hexagonal CrSi2, uniaxially strained by +1.2% along [0001] by GW (G0W0@PBE) → theoretical minimum direct energy gap 0.745 eV; vs measured: unstrained CrSi2 (P6222): smallest direct gap = 0.67 eV (optical absorption)
InAlO3 [R32] by optB88-vdW → theoretical minimum direct energy gap 2.425 eV